Simulation summary

tetragonal Hf3VIr12 [#123]; mBEEF; DOS within ~0.4 eV of E_F: 0.634 states/eV per atom
Sc7Si2Te2 [Imm2], Br substituting for Te (7-fold site), 1 in 6; rev-vdW-DF2 (remark: doubtful: it includes the strain energy of another functional's geometry); substitution energy E_sub: 0.1 eV
monoclinic Pb2Sn2SeTe3 [#12]; r²SCAN; unit cell dimension a: 14.93 Å; b lattice parameter: 4.504 Å; unit cell dimension c: 7.785 Å; density: 7.175 g/cm^3; average nearest-neighbor distance ⟨d_NN⟩: 3.122 Å; conventional unit cell angle β: 100.0 degrees
CuAgAl2STe3 [P1]; DFT-LDA; electron effective mass: 0.14 m_e
cubic PtSi2 [#225], Zn atom occupying a Pt lattice site (ZnPt), 1 out of 16; OFR2; DOS within ~0.4 eV of E_F: 0.333 states/eV per atom
macedonite (PbTiO3), Ag atom occupying a Ti lattice site (AgTi), 1 out of 8; HSE; calculated width of the largest electronic gap close to E_F: 1.992 eV; calculated energy of the lowest unoccupied state relative to the highest occupied state: 0.000 eV
rhombohedral Hf2TiTe6 [#148]; GGA-PBEsol; DOS within ~0.2 eV of E_F: 0.419 states/eV per atom
rhombohedral Cd2HgSe3 [#146], neutral Cd-on-Hg antisite (CdHg) (site 2 of 2), calculated in a cell of 24 atoms; HSE; calculated width of the largest electronic gap close to E_F: 1.070 eV; calculated energy of the lowest unoccupied state relative to the highest occupied state: 1.070 eV
Li3PS2O2 [Fmm2]; MACE-MPA-0 (machine-learned potential) (remark: doubtful: it relaxed to a cell whose proportions differ from the given one's by over 8%); atomic volume: 14 Å³/atom
Zr5C3N2 [C2/m], Nb substituting for Zr (site 3 of 3), 1 in 15; HSE; DOS within ~0.4 eV of E_F: 0.207 states/eV per atom
CuZn3Ga [Cmcm]; GGA-PBEsol; atomic volume: 14 Å³/atom
monoclinic Cd2Si2PAs3 [#5], Ge atom occupying a P lattice site (GeP), 1 out of 4; CAM-B3LYP; calculated energy of the lowest unoccupied state relative to the highest occupied state: 2.849 eV; total spin moment per cell: 1 μ_B; maximum atom-resolved spin moment: 0.247 μ_B
LaAl2Ge2, (11-20)-oriented slab, ca. 8 Å thick, outermost lanthanum exchanged for magnesium; HSE (remark: doubtful: this k-mesh is coarse for a metal); work function Φ: 3.9 eV
cubic TiRuFeAl(110) [#216], 8.4-Å-thick slab; GGA-PBEsol; DOS within ~0.2 eV of E_F: 0.906 states/eV per atom; spin polarization near E_F: -36.87 %; maximum atom-resolved spin moment: 1.890 μ_B
trigonal Li2TiN2(11-20) [#164], 4.6-Å-thick slab; DFT-LDA; ionization energy: 4.0 eV
TaPd3, (10-10) film, about 14 Å thick ({10-10} on the underlying hexagonal axes), with Pt for the outermost Pd; GGA-PBEsol; work function Φ: 5.2 eV
Ba3Sr [P-6m2], Cs substituting for Ba (next to 12 Ba), 1 in 27; r2SCAN+SOC (remark: doubtful: it includes the strain energy of another functional's geometry); substitution energy E_sub: 0.6 eV
tetragonal SrAgIn2Sn(100) [#107], 9.2-Å-thick slab; GGA-PBEsol; γ_surf: 0.7 J/m^2
rhombohedral GeSbTe3 [#148], free-standing 2D crystal, 2 monolayers; rVV10; cleavage energy E_cl: 0.4 J/m^2
orthorhombic GaAlNAs [#17], Se atom occupying an As lattice site (SeAs), 1 out of 8; DFT-LDA; DOS within ~0.4 eV of E_F: 0.084 states/eV per atom
tetragonal Pd3Au12In [#123]; PBEsol+DMFT; largest persistent d-electron local moment in the paramagnet: 0.015 μ_B; max. d-shell μ_inst: 0.614 μ_B
rhombohedral K2Rb2CdP2 [#160]; PBEsol+D3(BJ); calculated energy band gap: 0.9 eV
tetragonal La2Sc4Ge3O2(101) [#139], 8.4-Å-thick slab; HSE12s (remark: doubtful: it includes the strain energy of another functional's geometry); γ_surf: 1.2 J/m^2
cubic TaMnCo2 [#225]; r²SCAN; unit cell dimension a: 5.949 Å